DFT results

Cl-passivated 2×1 Ge(100) surface with each dimer atom capped by a single Cl, recoil ejection of GeCl from the surface, whole-group kick to GeCl, θ = 50° from the outward normal, φ random over open azimuths, E_recoil = 10.4 eV, 3 Ge-Ge bonds to the surface, Ge 2.03 Å below the top atom, A = 1.28 nm², T = 0 K, one run; r²SCAN molecular dynamics; magnetic moment within the GeCl's atomic spheres (at 148.96 fs): 0.00 μB; magnetic moment within the GeCl's atomic spheres (at 174.03 fs): 0.00 μB; magnetic moment within the GeCl's atomic spheres (at 203.47 fs): 0.00 μB; magnetic moment within the GeCl's atomic spheres (at 243.37 fs): 0.22 μB; magnetic moment within the GeCl's atomic spheres (at 288.73 fs): 0.29 μB